[MGGAC] Mo2Nb2CN3 [Pmm2], on the lattice of Ta2Nb2CN3: density of states within about 0.2 eV of the Fermi level = 0.294 states/eV per atom